First-principles data

Calculations on tin incorporated on the silicon sublattice in cubic SiC2N4 in Pn-3m, No. 224 (12.5% Sn-doped) with DFT-PBEsol yield an average nearest-neighbor distance at the 4-coordinate dopant site of 2.001 Å and a volume change per atom of -1.978 %.

Calculations on the (110) surface of PtNi2CuAl4 in P4mm (6.2 Å film) with DFT-r2SCAN yield an E_surf of 1.4 J m⁻².

Calculations on manganese incorporated on the titanium sublattice in tetragonal TiRu3RhAl3 in P4mm, No. 99 (1 out of 4) with HISS yield a density of states within about 0.4 eV of the Fermi energy of 0.341 states/eV per atom, a spin polarization around the Fermi energy of 10.04 %, a net magnetic moment of the simulation cell (spin only) of 4.726 Bohr magnetons and a highest spin moment of any atom of 4.255 Bohr magnetons.

With DFT-PBEsol, we obtain for the (100) surface of tetragonal CaPd4In2 in P4_2/mnm, No. 136 (slab thickness = 3.9 Å) (remark: doubtful) a density of states within about 0.2 eV of the Fermi energy of 0.490 states/eV per atom.

With DFT-HSE06, we obtain for rhombohedral RbNbCl6 in R-3m, No. 166 a calculated VBM–CBM gap of 3.3 eV.

Calculations on cubic TaGe in F-43m, No. 216 with DFT-PBEsol yield a density of states within about 0.4 eV of the Fermi energy of 0.811 states/eV per atom.

With DFT (LDA), we obtain for the (010) surface of monoclinic PbSnS2 in C2/m, No. 12 (slab thickness = 4.1 Å) an E_vac − E_CBM of 3.7 eV.

With DFT-r2SCAN, we obtain for the (101) surface of tetragonal Nb2Ir2In in P4/mbm, No. 127 (slab thickness = 9.6 Å) a work function φ of 4.0 eV.

Calculations on the (001) surface of orthorhombic Fe6AlSi5 in Immm, No. 71 (slab thickness = 5.8 Å) with DFT (LDA) (remark: doubtful: it includes the strain energy of another functional's geometry) yield an E_surf of 2.7 J m⁻².

Calculations on Au substituting for Cu in a sheet of Cu2SnCl6 (1 in 8) with DFT-HSE06 (remark: doubtful) yield a calculated largest energy gap near the Fermi level of 2.436 eV.

With DFT-r2SCAN, we obtain for the (110) surface of tetragonal Hf3Zr2CN4 in I4/mmm, No. 139 (slab thickness = 6.8 Å) a calculated VBM–CBM gap of 0.0 eV.

With DFT-r2SCAN, we obtain for tetragonal Nb4FeP in P4/mcc, No. 124 a cell parameter a of 6.081 Å and a c of 5.102 Å.

Calculations on monoclinic Pb3GeSn8S8Te2Se2 in Cm, No. 8 with DFT-PBEsol yield a ΔH_f of -0.4 eV per atom.

Calculations on a neutral native zirconium interstitial in tetragonal Zr2NiAl8 in P4/mmm, No. 123 (calculated in a cell of 44 atoms) with DFT-PBEsol yield a density of states within about 0.4 eV of the Fermi energy of 0.389 states/eV per atom.

With DFT-r2SCAN, we obtain for nickel incorporated on the magnesium sublattice in ilmenite-type magnesium metagermanate (1 out of 8) a net magnetic moment of the simulation cell (spin only) of 1.999 Bohr magnetons, a highest spin moment of any atom of 1.672 Bohr magnetons and a median optical transition energy of 11.55 eV.

With DFT-r2SCAN, we obtain for the (110) surface of orthorhombic YAlC in Cmcm, No. 63 (slab thickness = 13.0 Å) a density of states within about 0.2 eV of the Fermi energy of 0.445 states/eV per atom.